Computed values

Calculations on Th4CuAg3As4O4 in I-42m with PBEsol yield a formation energy from the elements of -1.93 eV per atom. Calculations on a (100) thin film of ScHfCu (thickness of about 8 Å, with substitution of the outermost Cu by Li) with r2SCAN yield a magnetization M of 0.19 Bohr magnetons per atom. Calculations on a (10$\bar{1}$0) thin film of La$_3$RhNi$_2$Sn$_3$ (roughly 13 angstroms thick, using the ordered phase's crystallographic axes, outermost lanthanum atoms replaced by yttrium) with r2SCAN yield a workfunction of 3.22 eV. Calculations on rhombohedral Sr$_2$RhGa(11$\bar{2}$0) surface in R3m, no. 160 (thickness t = 8.6 Å) with vdW-DF-cx (remark: doubtful) yield a density of states N(E) averaged over approximately E$_F$ ± 0.2 eV of 0.526 states/eV per atom.